Computed values

Q: What does r2SCAN ΔSCF on r2SCAN+rVV10 geometries give for a surface Ni atom (bonded to 5 Si, and to 2 C of the adsorbate; 0.1 Å above the adsorbate-free surface's top heavy atom) beside reacted Pt(MeCp)Me3 (split into C2H6Pt (on Ni and Si), C6H7 (on Ni and Si) and CH3 (on Si)) on clean NiSi(010) surface (indexed in Pnma with b as the shortest axis) (θ = 0.89 nm⁻²) (remark: its lab check passed, but had no case like this; the thin slab distorts; the surface is metastable, as it has a lower form; its calibration, in a metal, may not carry over; other products may be lower)?
A: The EB(Ni 2p3/2) (EF = 0, calibrated to one experimental line) is 852.82 eV.